## ordered AlSCl0.5Br0.5 (space group Cm)
rVV10 results
enthalpy of formation: -1.4 eV atom⁻¹

## ordered Ge0.5Si0.5MoSb (space group P-4m2)
hybrid DFT (HSE06) results
enthalpy of formation: -0.1 eV atom⁻¹

## Nb2Ni3Co (space group R-3m)
DFT (r2SCAN) results
enthalpy of formation: -0.1 eV atom⁻¹

## HfSeH2 (space group R3m)
optB88-vdW results
enthalpy of formation: -0.8 eV atom⁻¹

## ordered Sn0.25Ge0.25Si0.5O2 (space group Cmmm)
DFT (r2SCAN) results
enthalpy of formation: -2.3 eV atom⁻¹

## NiPtAl2 (space group P4/mmm)
DFT (PBEsol) results
enthalpy of formation: -0.8 eV atom⁻¹

## YTi2Ge2 (space group I4/mmm)
hybrid DFT (HSE06) results
enthalpy of formation: -0.8 eV atom⁻¹

## TiAgNiAl (space group F-43m)
r2SCAN+rVV10 results
enthalpy of formation: -0.3 eV atom⁻¹

## SbGa3N3As (space group Cm)
r2SCAN+SOC results
enthalpy of formation: 0.1 eV atom⁻¹

## La3SbTe2 (space group Immm)
r2SCAN+D3(BJ)+SOC results
remark: doubtful: it includes the strain energy of another functional's geometry
enthalpy of formation: -1.8 eV atom⁻¹

## MoPd2 (space group I4/mmm)
RPA@r2SCAN results
enthalpy of formation: 0.0 eV atom⁻¹

## Zr4MoAl3 (space group I4/mmm)
DFT (r2SCAN) results
enthalpy of formation: -0.4 eV atom⁻¹